First-principles data

a free-standing (-111) film of 6 cation layers cut from monoclinic (P21/c) ZrO2, with 2 H2O taken up on each face, doped with 1 La for Zr and 1 interstitial H per 44 Å² cell, dopants in the second cation layer | r²SCAN+rVV10 (remark: not checked against measurements) | E_sol vs. La₂O₃ (hexagonal, consumed), H₂O (consumed) and ZrO₂ (monoclinic, released): 0.668 eV per La
substrate-free Hf₀.₅Zr₀.₅O₂ film 6 cation layers thick, cut parallel to the (111) plane of the monoclinic P21/c crystal, Hf and Zr in alternate planes, bare, doped with 1 La for Hf and 1 interstitial H per 49 Å² cell, dopants in the middle layers | LDA on r²SCAN+rVV10 geometries (remark: not checked against measurements) | E_sol vs. La₂O₃ (hexagonal, consumed), H₂O (consumed) and HfO₂ (monoclinic, released): 0.488 eV per La | doping-induced change in vacuum-level offset (absolute value): 0.05 eV
freestanding (111)-oriented HfO₂ thin film 6 cation layers thick, cut from the ferroelectric orthorhombic Pca2_1 phase, P along c, 1 × (+OH⁻ positive face, +H⁺ negative face), 2 La-for-Hf substitution and 1 V_O per 45 Å² surface cell, dopants in the inner middle layers | one-shot HSE06 on r²SCAN+rVV10 orbitals and geometries (remark: not checked against measurements) | La dissolution energy from hexagonal-phase La₂O₃, with monoclinic HfO₂ as by-product: 0.362 eV per La